Calculated properties

Q: What does DFT (r2SCAN) give for P_N (site 4 of 6) in TiTa3W2N6 (space group P3m1, no. 156) (doped with 5.56% phosphorus)?
A: The density of states within about 0.4 eV of the Fermi level is 0.303 states/eV per atom, the spin polarisation near the Fermi level is -19.70 %, the net spin moment of the cell is 1.81 μB and the largest spin moment on one atom is 0.402 μB.

Task: estimate the hybrid DFT (HSE06) result for In_Mo in ZrNbMoN3 (space group P-3m1, no. 164) (1 out of 8).
Answer: density of states within about 0.4 eV of the Fermi level 0.295 states/eV per atom

Task: estimate the DFT (r2SCAN) result for O_i[0] in HfZr2N (space group Immm, no. 71) (36-atom supercell).
Answer: density of states within about 0.4 eV of the Fermi level 0.503 states/eV per atom

Task: estimate the revTPSS result for ordered Ge0.125Si0.875 (space group R-3m, no. 166) (+0.8% in-plane biaxial strain, (0001)-oriented (pseudocubic {111})).
Answer: density of states within about 0.4 eV of the Fermi level 0.454 states/eV per atom

Task: estimate the r2SCAN+SOC result for As_Sn (site 2 of 2) in ordered Sn0.25Si0.75 (space group P3m1, no. 156) (1 out of 8).
Answer: density of states within about 0.4 eV of the Fermi level 0.152 states/eV per atom

Task: estimate the SOGGA result for V_Au[0] in Mg4Sc5Au (space group P4/mmm, no. 123) (40-atom supercell).
Answer: density of states within about 0.4 eV of the Fermi level 1.098 states/eV per atom

Q: What does vdW-DF-cx give for La12Pd25PtZn8 (space group Pm-3m, no. 221)?
A: The density of states within about 0.4 eV of the Fermi level is 0.395 states/eV per atom.

Task: estimate the DFT (r2SCAN) result for ScHf2Mn9 (space group C2/m, no. 12).
Answer: density of states within about 0.4 eV of the Fermi level 0.834 states/eV per atom, spin polarisation near the Fermi level -40.99 % and largest spin moment on one atom 3.603 μB

Q: What does DFT (PBEsol) give for a neutral N interstitial in Ba3CaIr2O9 (space group P-3m1) (30-atom cell)?
A: The density of states within about 0.4 eV of the Fermi level is 0.467 states/eV per atom, the spin polarisation near the Fermi level is -2.86 %, the net spin moment of the cell is 5.037 μB and the largest spin moment on one atom is 0.776 μB.

Q: What does r2SCAN+SOC give for Nb2Pt9Au (space group P4/mmm)?
A: The density of states within about 0.4 eV of the Fermi level is 0.467 states/eV per atom.

Q: What does HSE06+D3(BJ) give for S_Nb[0] in Nb2Pt3S8Se2 (space group P-3m1, no. 164) (45-atom supercell) (remark: doubtful: the cells may differ in a second way, such as a distortion that only some of them made, so their differences needn't come from the stated change)?
A: The density of states within about 0.4 eV of the Fermi level is 0.128 states/eV per atom.

Q: What does hybrid DFT (HSE06) give for Au_Tm[0] in TmNi4Au (space group F-43m, no. 216) (24-atom supercell)?
A: The density of states within about 0.4 eV of the Fermi level is 0.376 states/eV per atom, the spin polarisation near the Fermi level is -31.96 % and the largest spin moment on one atom is 1.889 μB.

Task: estimate the DFT (r2SCAN) result for Ti_i[0] in Ti6Co5 (space group Cmmm, no. 65) (33-atom supercell).
Answer: density of states within about 0.4 eV of the Fermi level 1.047 states/eV per atom

Task: estimate the DFT (PBEsol) result for Co13Au2Ni12 (space group I4/mmm, no. 139) (dopants on mutually distant sites).
Answer: density of states within about 0.4 eV of the Fermi level 1.067 states/eV per atom, spin polarisation near the Fermi level -63.53 %, net spin moment of the cell 28.48 μB, largest spin moment on one atom 1.741 μB and interaction energy of the pair (negative for attraction) -0.160 eV

Q: What does r2SCAN+SOC give for Rh_Au in A15 Nb3Au (1 out of 8)?
A: The density of states within about 0.4 eV of the Fermi level is 1.091 states/eV per atom.

Q: What does hybrid DFT (HSE06) give for W substituting for Nb (next to 4 Mo and 4 Rh) in Nb4Mo3Rh (space group Pmmm) (1 in 16)?
A: The density of states within about 0.4 eV of the Fermi level is 0.480 states/eV per atom.